Calculated properties

## orthorhombic B3NP2 (Imm2)
r2SCAN results
conduction-band effective mass: 0.36 m₀

## GaAsO3 (R3m)
TASK results
conduction-band effective mass: 0.38 m₀

## monoclinic CsRbHfCl2I4 (Cm)
MS0 results
remark: doubtful
conduction-band effective mass: 1.67 m₀

## Y2ScInN4 (Pmmm)
WC results
conduction-band effective mass: 0.22 m₀

## rhombohedral BaSrSe2O6 (R-3)
r2SCAN results
conduction-band effective mass: 2.13 m₀

## SrMg2As2O8 (R-3)
AM05 results
conduction-band effective mass: 0.42 m₀

## AgCu2AsS4 (I-42m)
HISS results
conduction-band effective mass: 0.24 m₀

## RuAsP (Pmn21)
rev-vdW-DF2 results
conduction-band effective mass: 0.73 m₀

## trigonal SrCaNBr (P-3m1)
PBEsol results
conduction-band effective mass: 0.74 m₀

## cubic Cu6AsN (Fm-3m)
PBEsol results
conduction-band effective mass: 0.26 m₀

## Sc2Se3 (R-3m)
r2SCAN+rVV10 results
conduction-band effective mass: 0.63 m₀

## cubic Ba2AlNbO6 (Fm-3m)
PBEsol results
remark: doubtful
conduction-band effective mass: 0.96 m₀